{"compound": "Sc4PtCu2Zn", "space_group": "No. 166", "method": "r2SCAN", "Drude plasma energy ħΩ_p [eV]": 3.90, "root mean square (RMS) electron velocity on the Fermi surface [×10⁵ m/s]": 4.27, "product of resistivity and mean free path [×10⁻¹⁶ Ω m²]": 14.3, "minimum plasma energy ħω_p [eV]": 3.88, "Drude plasma energy (maximum over directions) [eV]": 3.91, "resistivity–mean free path product along the best axis [×10⁻¹⁶ Ω m²]": 14.2}